First-principles data

r2SCAN+SOC run on La4Ru4Si3Ge (I4mm), at 1 GPa finished: volume = 21.4 Å³ per atom
DFT (PBEsol) run on Li3Ba (Pmmm) finished: formation energy = 0.05 eV per atom
SG4 run on La3CdO (Pm-3m) finished: shear modulus (Hill average) = 38.12 GPa, Young's modulus (Hill average) = 96.37 GPa, elastic constant C11 = 127.7 GPa, elastic constant C12 = 38.21 GPa, elastic constant C44 = 34.25 GPa, Poisson's ratio (Hill average) = 0.264
DFT (PBEsol) run on NaLiSnO3 (C2) finished: theoretical band gap = 2.22 eV
PET-OMat-S (machine-learned potential) run on CuYSe2 (P2/m) finished: lowest optical phonon at the zone centre (negative if imaginary) = 70.71 cm⁻¹, mean lattice thermal conductivity at 300 K = 2.042 W/(m K), mean lattice thermal conductivity at 300 K with a single isotope of each element = 2.051 W/(m K)
HSE12s run on NbTaP2 (Pmm2) finished: lowest optical phonon at the zone centre (negative if imaginary) = 85.52 cm⁻¹
SevenNet-l3i5 (machine-learned potential) run on NiNb5 (P4/mmm) finished: lowest optical phonon at the zone centre (negative if imaginary) = 64.30 cm⁻¹
MACE-MPA-0 (machine-learned potential) run on HgPtTi (P4/nmm) finished: formation energy = -0.47 eV per atom
r2SCAN-L run on Ti3ZrB2S2 (P3m1) finished: formation energy = -1.20 eV per atom
HISS run on La2PtGa3 (Imm2) finished: volume = 23.5 Å³ per atom
OFR2 run on LaSr2Si6 (P6/mmm) (remark: doubtful) finished: density of states within about 0.2 eV of the Fermi level = 0.554 states/eV per atom
AM05 run on Ag2LaPtGa (I4mm) (remark: doubtful: it includes the strain energy of another functional's geometry) finished: formation energy = -0.51 eV per atom